Computed values

We ran RPBE ΔSCF on r2SCAN+rVV10 geometries on a surface Ti atom (bonded to 5 N, and to Cl of the adsorbate; 0.1 Å below the adsorbate-free surface's top heavy atom; one of 2 alike) beside the adsorbed product of the step TiCl3* → TiCl2* + Cl* (earlier: TiCl4 dissociates at its bond to Cl) on bare TiN(100) (coverage 0.86 per nm²) (remark: its lab check passed, but had no case like this; the product may have lower forms) and found that its Ti 2p3/2 chemical shift referenced to the substrate's own Ti 2p3/2 line is 0.09 eV.
When a surface Ti atom (bonded to H and 8 Si, and to C of the adsorbate; level with the adsorbate-free surface's top heavy atom) beside intact adsorbed Ta(NtBu)(NEt2)3 on bare C54-TiSi2(001) (coverage 0.64 per nm²) is calculated with PBEsol ΔSCF on r2SCAN+rVV10 geometries (remark: its lab check passed, but had no case like this; the thin slab distorts; the surface is metastable, as it has a lower form; partly dissociated, with a bond stretched by over 18%; at best metastable, as a reacted form is lower; a bond of the surface opens), the Ti 2p3/2 chemical shift referenced to the substrate's own Ti 2p3/2 line is 0.36 eV.
When a surface Ti atom (bonded to 5 O, and to C of the adsorbate; 1.5 Å below the adsorbate-free surface's top heavy atom) beside intact adsorbed 1,3-dimethylimidazol-2-ylidene on hydroxylated anatase TiO2(001) at a terminal OH coverage of 4.7 nm⁻² (coverage 0.78 per nm²) is calculated with r2SCAN ΔSCF on r2SCAN+rVV10 geometries (remark: the real surface's full reconstruction is left out; at best metastable, as a reacted form is lower; less sure for a transition metal in a compound), the Ti 2p3/2 chemical shift referenced to the substrate's own Ti 2p3/2 line is -0.18 eV, the initial-state contribution to the substrate-referenced titanium 2p3/2 binding-energy shift is -0.25 eV and the ΔBE_final(Ti 2p3/2) vs. substrate peak is 0.07 eV.